Formula  Space group  Case  Method  Remark  Complex binding energy (N_O⁻ + Va_O²⁺ -> (N_O-Va_O)⁺, positive means attraction) [eV]
anatase TiO2  I41/amd  N on O's site next to a vacancy of O  HSE06  N_O–v_O(+1) is lower with its parts further apart; a level of N_O–v_O may be missing  0.15